crystal & case & functional & remark & result \\
\hline
clean Si(001)-(2×1) surface & band of the scissor of AsH2 bonded to Si (one mode per cell) at the reacting site after the step AsH3(g) → AsH2* + H* (at neighbouring atoms of two dimers in one row (bare Si and bare Ge)), slab model with a cell area of 2.4 nm² & rev-vdW-DF2 & the product may have lower forms & harmonic wavenumber 937 1/cm \\
alpha-cristobalite SiO$_{2}$ (101) surface carrying 4.9 × 10¹⁴ single silanols/cm² & band of the O-H stretch of weakly hydrogen-bonded OH bonded to Si (2 modes per cell) at the reacting site before the step O-HfCl3* + H2O → O-HfCl2(OH)* + HCl (earlier: HfCl4 binds at O-H and loses Cl as HCl), slab model with a cell area of 1.6 nm² & PBEsol & such values missed their lab check in r2SCAN+rVV10 & intensity-weighted average harmonic wavenumber 3598 1/cm \\